Simulation summary

According to r2SCAN, an As vacancy neighboring an Al vacancy (V<sub>As</sub>–V<sub>Al</sub>) in B3 AlAs (net charge 0 e) has a ⟨q<sub>Bader</sub>⟩ over 2 As atoms at 5.1 Å from the defect centre of -2.00 e.
At the level of a mean-field microkinetic model on rev-vdW-DF2 (worse than guessing on published processes), Co deposition on an Co(0001) substrate by thermal ALD with sequential exposures to Co(CO)<sub>3</sub>(NO) and then N<sub>2</sub>O (doses: 10 Pa for 2 s then 100 Pa for 10 s, with 5 s purges) (remark: this model missed its lab check; may miss an oxide, with no Hubbard U; the model has no sink for the precursor's carbon, so any that stays limits growth; no growth of Co, with solid CoN (which is unstable to its elements at 300 °C, and so stands for an impure film) favoured; that may be false, as this functional puts deposition too far uphill) shows a net Co deposition per ALD cycle at 100 °C of 0.062 atoms/nm².
At the PBE0-D3(BJ)//ωB97X-D3(BJ) level, the gas-phase protolysis Pt(CH3)(cod)F + HF → Pt(cod)F2 + CH4 (cod: 1,5-cyclooctadiene) (remark: the same calculation in ωB97M-V missed its lab check on transition metals' reaction enthalpies) shows a ΔH<sub>r</sub>(T = 298 K) of -22.5 kJ mol⁻¹.
At the HSE06 level, a-La<sub>2</sub>O<sub>3</sub>/a-SiO<sub>2</sub> interface with a nearby oxygen vacancy (5.9 Å into the amorphous SiO2 from interface 1, total charge +1, reaction: Si-H-Si → Si-Si + H on a nearby anion) (remark: one path at one site in one model; the products have a lower arrangement; not checked against measurements) shows a reverse barrier of 1.25 eV and an E<sub>FS</sub> − E<sub>IS</sub> of 1.07 eV.
According to PBEsol ΔSCF on HSE06 geometries, an O atom (bonded to 2 Si at 1.62 to 1.67 Å with an angle of 119°; 3.1 Å from the defect's centre; 0.4 Å into the amorphous SiO2 from the interface) at a Ge dangling bond (backed by two Si and one Ge) (charge 0; spin moment 1 μB; 1.4 Å into the Si0.25Ge0.75 from the interface) in a stack of SiO<sub>2</sub> on the (001) surface of relaxed Si<sub>0.25</sub>Ge<sub>0.75</sub> (remark: atoms' shifts narrowly missed their lab check; one small model of the interface; the alloy is an ordered stand-in; the mean of any spin-split line) has an O 1s binding energy shift relative to the average inside the defect-free amorphous SiO<sub>2</sub> of -1.37 eV.
At the rev-vdW-DF2 level, Hf(NH<sub>2</sub>)F<sub>4</sub> on Hf/N-terminated HfN(100) shows a minimum bond length from adsorbed-species hafnium to surface nitrogen of 2.25 Å, a shortest bond from adsorbate Hf to surface Hf of 3.33 Å, a minimum bond length from adsorbed-species fluorine to surface hafnium of 2.18 Å, a minimum bond length from adsorbed-species nitrogen to surface hafnium of 2.30 Å, a longest hafnium-fluorine bond length in the adsorbate of 2.10 Å and an intramolecular Hf–N bond length of the adsorbed species of 2.18 Å.
At the RPBE level, In segregated to the coincidence interface between Mo(110) and Ru(0001) (A = 1.05 nm² per solute, coincidence lattice of 15:16 surface meshes, azimuthal rotation 24.7°, Ru strained by 3% and 0.9%) (remark: the same calculation in r2SCAN missed its lab check; an idealized interface, with no sites tried inside the Ru) shows a change in ideal work of separation per segregant atom, Rice-Wang thermodynamic model, segregant on the Ru fracture surface (negative if embrittling) of -1.48 eV.
According to HSE06-D3(BJ)//r2SCAN+rVV10 with a ωB97M-V cluster correction, the etch step (*N)2(*NH)Si(OH) + H2O(g) + H2O(g) → (*N)(*NH)Si(OH)2 + *NH + H2O(g) (H2O breaking the Si-N back bond (to *N), with a second H2O as the proton's relay) on β-Si<sub>3</sub>N<sub>4</sub>(0001) (NH<sub>2</sub>: 6.0 nm⁻², NH: 6.0 nm⁻²) (simulation cell of 1.50 nm²) (remark: not checked against measurements; a better way to the gas may need less) has a desorption energy E<sub>des</sub> of the volatile product of 0.32 eV.
According to r2SCAN+rVV10, S at the coincidence interface of Cu(111) with two sheets of 2H-MoS2 (areal solute density 1/1.04 nm⁻², commensurate 19:12 surface cells, θ = 6.6°, ε(MoS<sub>2</sub>) = -0.2%, -0.2%) (remark: the same calculation in r2SCAN missed its lab check; an idealized interface, with no sites tried inside the MoS2; includes a transfer of charge that parted faces wouldn't have) has a Rice-Wang change in work of separation per solute atom, solute on the MoS<sub>2</sub> fracture surface (negative if embrittling) of 1.53 eV and a change in work of separation per unit area, solute on the MoS<sub>2</sub> fracture surface of 0.24 J m⁻².
According to B3LYP-D4/C-PCM, the intermediate in the aqueous oxidation of the Si-H bond of Si(SiH3)2F-H (a cluster model of silicon) by H2O2 with F⁻ (3 further explicit waters, etchant at 1 mol/L, its parts already together, multistep oxidation; at this point: adduct) has a Si–H distance to the leaving group of 1.486 Å, a length of the new Si-O bond of 1.980 Å and a ∠(new bond, bond to LG) of 87 deg.
At the r2SCAN level, off-center N on Si's site in orthorhombic Si2 Zr1 (Cmcm) (4c silicon site, first neighbor another silicon atom 2.60 Å away) (remark: not checked against measurements) shows a ΔE<sub>f</sub> relative to the most stable N site (Zr-rich limit set by E<sub>f</sub> = 0 for a native defect) of 0.92 eV, a ΔE<sub>f</sub> relative to the most stable N site (Si-rich limit set by E<sub>f</sub> = 0 for a native defect) of 3.07 eV and an E<sub>f</sub> − E<sub>f</sub>,min for N sites at mid-range chemical potentials of 0.92 eV.
According to PBEsol, randomly placed Pd atoms on Cu sites in Cu (Fm-3m) (25.0 per 100 lattice sites) has a d<sub>min</sub>(Pd–Pd) of 2.59 Å, a shortest Pd–Cu distance of 2.50 Å and a d<sub>min</sub>(Cu–Cu) of 2.45 Å.
At the ωB97M-V/SMD//B3LYP-D4 level, Ge–O bond cleavage in Ge(OH)<sub>3</sub>-OGe(OH)<sub>3</sub> (a cluster model of GeO<sub>2</sub>) by HF<sub>2</sub>⁻ in aqueous solution (1 M etchant, 6 more waters treated explicitly, associative channel) (remark: this method missed its lab check) shows a gas-phase ΔE<sub>el</sub> part of the activation Gibbs energy at 25 °C of -123.8 kJ mol⁻¹, a continuum solvation component of the Gibbs free energy barrier at 25 °C of 71.0 kJ mol⁻¹, a ΔZPE term of the free-energy barrier ΔG‡ at 25 °C of 11.6 kJ mol⁻¹, a finite-temperature enthalpy correction to the Gibbs free energy barrier (without ZPVE) at 25 °C of -4.6 kJ mol⁻¹ and an entropy correction (-TΔS) to the Gibbs activation energy at 25 °C of 67.8 kJ mol⁻¹.
At the HSE06 on r2SCAN geometries level, a Ga atom (bonded to 4 O; 2.66 Å from the defect) at an O vacancy holding two H (charge +2; as one H on metal and a hydroxyl; the missing O was bonded to 1 In and 2 Ga; nearest metals Ga at 1.8 Å, Ga at 1.9 Å, In at 2.3 Å, Ga at 3.1 Å and Ga at 3.3 Å) in amorphous ternary oxide containing indium and gallium in a mole ratio of 1 to 5 (remark: such values missed their lab check; a learned potential made the glass; the sign means little, as η is near 1) shows a gallium-71 quadrupolar coupling C_Q of 12.8 MHz.
At the HSE06-D3(BJ)//r2SCAN+rVV10 level, the etch step (*Ge)(*GeH)2GeH + NF2(g) → (*Ge)(*GeH)2Ge• + NHF2(g) (NF2• taking H) on hydrogen-terminated germanium (110) with one Ge-H bond per top-layer atom (simulation cell of 1.36 nm²) (remark: not checked against measurements) shows an initial-state adsorption energy E<sub>ad</sub> (negative for binding) of -0.09 eV, an overall reaction energy (isolated reactants to isolated products) of -0.16 eV, an energy change on forming the adsorbed products from the separated reactants of -0.38 eV and a desorption energy E<sub>des</sub> of the volatile product of 0.22 eV.
According to LAK on r2SCAN geometries, an O atom (bonded to 3 Ga; 3.03 Å from the defect) at interstitial H (charge +1; as a hydroxyl; nearest metals Ga at 2.3 Å, Zn at 2.5 Å, Zn at 2.5 Å, Ga at 2.9 Å and Ga at 3.1 Å) in amorphous ternary oxide containing gallium and zinc in a mole ratio of 2 to 1 (remark: such values missed their lab check; a learned potential made the glass) has a ¹⁷O quadrupole coupling C_Q (eQV_zz/h) of 4.84 MHz.
According to HSE06, H interstitial in amorphous In-W-O (In:W = 14:1) (156-atom supercell, sample 2) (remark: a learned potential made the glass; the activation energy is too high, to judge by measurements on In-Ga-Zn oxides) has a long-range migration barrier from the lowest-energy site, charge state +1 of 1.05 eV.
According to TASK, an N vacancy near the SiO<sub>2</sub>/polar-GaN interfaces (depth 3.2 Å in GaN, interface 2 = N-polar (000-1) GaN meeting SiO<sub>2</sub>, 4 Ga nearest neighbours) (remark: one site in one model; the same calculation in HSE06 missed its lab check) has a thermodynamic charge-state transition energy (+1/-1) from the valence band top of GaN of 2.53 eV.
According to PBE0-D3(BJ)//ωB97X-D3(BJ), the gas-phase dissociative ionization e⁻ + Nb(O)HEt2 → Nb(O)HEt⁺ + C2H5 + 2 e⁻ (remark: not checked against measurements) has a minimum energy thermochemically required for the reaction at 0 K of 9.85 eV.
According to HSE06 (partly with r2SCAN force constants) + T-matrix and Boltzmann transport, Br on O's site in beta-Ga2O3 (C2/m) (threefold (two octahedral Ga neighbors) O site, charge +1, no free-carrier scattering, averaged over directions) (remark: the same calculation in r2SCAN missed its lab check on dopants that give free carriers; the defect's scattering is probably a little low) has a lattice thermal conductivity at 300 K for a defect concentration of 1 × 10¹⁷ cm⁻³ of 16.2 W/(m K), a κ<sub>lat</sub>(300 K) at a defect concentration of 1×10¹⁸ cm⁻³ of 16.2 W/(m K), a lattice thermal conductivity κ<sub>l</sub> (300 K, 1e19 defects/cm³) of 15.9 W/(m K), a lattice thermal conductivity κ<sub>L</sub> (300 K, 1e20 defects/cm³) of 13.6 W/(m K) and a phonon thermal conductivity at 300 K and a defect density of 1 × 10²¹ cm⁻³ of 7.98 W/(m K).
At the HSE06 level, fluorine substituting for oxygen in amorphous indium gallium oxide with In:Ga = 3:1 (at the oxygen site with four indium nearest neighbours at 2.15, 2.16, 2.17 and 2.21 Å prior to defect formation) (remark: a learned potential made the glass; not checked against measurements; one site in one model) shows a Fermi level, counted upwards from the conduction band minimum, at which the ion takes two electrons and parts into a neutral O vacancy and a distant ion (charge +1) of 0.95 eV.
At the r2SCAN on HSE06 geometries level, Ir on Zr's site in monoclinic ZrO2 (P21/c) (charge +3, spin 2, about C1 symmetry, nucleus: Ir with 6 O at 1.86 to 2.00 Å, part of the defect and with the most spin) (remark: transition-metal guests' couplings missed their lab check; the orbital term is left out, and may be large; the isotropic part lacks core polarization; in a test radical the isotropic part was over 25% off the all-electron value) shows an anisotropic ¹⁹³Ir hyperfine constant b (A∥ = a + 2b) of 0.52 MHz.
At the r2SCAN level, F at the O position (F<sub>O</sub>) in wurtzite BeO (total magnetic moment 1 μB for q = -2 and 0 μB for q = -3, metastable configuration at q = -3) (remark: one charge is never the lowest (negative U); such barriers missed their lab check, and real ones can be far lower) shows a classical electron capture barrier at charge -2 from the configuration coordinate diagram of 0.37 eV and an activation barrier for capture of an electron at charge -2, Marcus model of 0.30 eV.
At the ωB97M-V//ωB97X-D3(BJ) level, gaseous Sc(OAc)3 (name: tris(acetato)scandium) shows a weight of O-centered 2p orbitals in the vertical-ionization hole orbital of 96 % and an RMS radius of the vertically ionized orbital of 2.4 Å.